formula  space group  case  method  maximum atomic displacement in the host lattice [Å]
PtPdNi4  F-43m  neutral Ni vacancy, 24-atom cell  r2SCAN  0.155
monoclinic Zr4SiC2  P2_1/m  C_i[0] defect, 28-site supercell  r2SCAN  0.239
rhombohedral Ag2Cu3Al2  R3m  Vac_Al[0] defect (next to 6 Al and 6 Cu), 28-site supercell  r2SCAN  0.060
monoclinic In2Al3P4Sb  Cm  H_i[0] defect, 30-site supercell  r2SCAN  1.030
Sr2Zn2Sb2O  P63/mmc  neutral Sr interstitial, 42-atom cell  r2SCAN  0.510
Sr4Zn3Si  Pmm2  neutral Zn vacancy (site 2 of 3), 32-atom cell  r2SCAN  0.228
tetragonal Nb2Cr  I4/mmm  B_i[0] defect, 27-site supercell  r2SCAN  0.342
monoclinic MgCu2P2O8  C2  Vac_O[0] defect (site 3 of 4), 52-site supercell  r2SCAN  1.520
orthorhombic RuRh3Al4  Pmmm  O_i[0] defect, 32-site supercell  r2SCAN  0.285
InAl2N2P  Cm  neutral P interstitial, 36-atom cell  r2SCAN  0.995
tetragonal YAg2Si2  I4/mmm  Si_i[0] defect, 25-site supercell  r2SCAN  0.507
hexagonal Zr5Pb3O  P6_3/mcm  Vac_Zr[0] defect (17-fold site), 36-site supercell  r2SCAN  0.276